Calculated properties

We ran BLYP on wurtzite MgTe (uniaxial strain ∥ [11-20]: -3%) and found that its frequency of the lowest Γ-point optical mode (negative values denote imaginary frequencies) is 42.65 1/cm.